Calculated properties

rev-vdW-DF2//r2SCAN+rVV10 predicts that the reaction HfH* + F* + SiH4(g) → HfH2* + SiH3F(g) at a top Hf atom (originally bonded to 6 F; already out on the surface, 6.3 Å from its lattice site) on fluorinated m-HfO2(-111) with 18.3 F/nm² (in a rebuilt form of the surface, 1.31 nm² cell) (remark: not checked against measurements; includes a rearrangement of the surface; the surface has many rebuilt forms, and lower ones may exist; the surface is metastable, as it has a lower form) has a ligand-uptake reaction energy of 0.89 eV.